Computed values

With r²SCAN, we obtain for SnAu₂ [#12] (no spin) an atomic volume of 21.4 Å3/atom.

Calculations on NaCoTaO4 [P21/c] with r2SCAN+U yield an atomic volume of 11.2 Å3/atom.

With r2SCAN+U, we obtain for InCoBaO₄ [#11] an atomic volume of 14.7 Å3/atom.

With r²SCAN, we obtain for ReSr₂NaO₆ [#14] an atomic volume of 13.5 Å3/atom.

With r2SCAN+rVV10, we obtain for Mn₃Y₂P₄ [#12] an atomic volume of 19.0 Å3/atom.

Calculations on LaVAl2 [C2/m] with r²SCAN yield an atomic volume of 20.8 Å3/atom.

With r²SCAN, we obtain for TiMoC2 [P63/mmc] an atomic volume of 10.1 Å3/atom.

With r²SCAN, we obtain for MnAl2VTeSe4 [Pm] an atomic volume of 24.2 Å3/atom.